First-principles data

According to LDA, Ca3Sn in #221 (remark: doubtful: it includes the strain energy of another functional's geometry) has an energy of formation of -0.48 eV per atom.

At the r²SCAN level, Sr2AlVO6 in #225 shows a volume of 10.9 Å³ per atom.

According to rev-vdW-DF2, Ca2PtAu in #38 has a density of states within about 0.2 eV of the Fermi level of 0.361 states/eV per atom and a mean Fermi velocity of 6.213 10⁵ m/s.

According to r²SCAN, Ag2HgGeSe4 in #121 has a lowest optical phonon at the zone centre (negative if imaginary) of 15.68 cm⁻¹.

According to HISS, Hf6Al3C2N in #12 has a density of states within about 0.4 eV of the Fermi level of 0.221 states/eV per atom and an energy of mixing from Hf2AlN and Hf2AlC in the R-3m structure of -21.91 meV/atom.

According to LDA, Ga2Al3P5 in #8 has a calculated band gap of 1.47 eV.

At the optB88-vdW level, Pt2SSe2Te in P3m1 shows a lowest optical phonon at the zone centre (negative if imaginary) of 31.13 cm⁻¹.

According to r2SCAN+D3(BJ)-ATM, BeCdO2 in I-42d (at 12 GPa) (remark: without LO-TO splitting) has a top optical phonon of 805 cm⁻¹.